compound & space group & method & remark & formation energy [eV/atom] \\
\hline
CaPbSSe & R3m, no. 160 & PET-OMAD-S (machine-learned potential) & - & -1.31 \\
MnCo2CuN & P4/mmm & r²SCAN+rVV10 & - & -0.14 \\
indium bismuth oxide InBiO$_2$ & R$\bar{3}$m, no. 166 & optB86b-vdW & - & -1.37 \\
Pb$_4$SSe$_2$Te & Cm, no. 8 & PET-MAD-S 1.6 (machine-learned potential) & - & -0.63 \\
MoSTe & P$\bar{6}$m2, no. 187 & HSE06+D3(BJ) & - & -0.63 \\
AsSc$_4$Se$_3$ & Cmmm, no. 65 & HSE06 & - & -1.75 \\
Pb2Mg2SeSTe2 & Pm & HSE06 & - & -0.83 \\
sodium magnesium arsenide NaMgAs & R$\bar{3}$m, no. 166 & PBEsol+D3(BJ) & doubtful: it includes the strain energy of another functional's geometry & -0.60 \\
intermetallic Pt$_3$Au & P$\bar{6}$m2, no. 187 & PBEsol & - & 0.05 \\
BeS$_2$TeZn$_2$ & Imm2, no. 44 & LDA & doubtful: it includes the strain energy of another functional's geometry & -0.69 \\
Cs3Ag3Sb2 & R-3m & HSE06 & doubtful: it includes the strain energy of another functional's geometry & -0.41 \\
Tl2SnCd2Te4 & C2/m & PET-OMAD-S (machine-learned potential) & - & -0.29 \\
intermetallic PtCu$_2$Al & P2/m, no. 10 & r2SCAN & - & -0.44 \\
intermetallic NbMoW$_{10}$ & P$\bar{1}$, no. 2 & PBEsol & - & -0.03 \\
intermetallic AuSnBi & F$\bar{4}$3m, no. 216 & r2SCAN & - & 0.01 \\
intermetallic Y$_2$Ag$_3$ & I4/mmm, no. 139 & SevenNet-0 (machine-learned potential) & - & -0.34 \\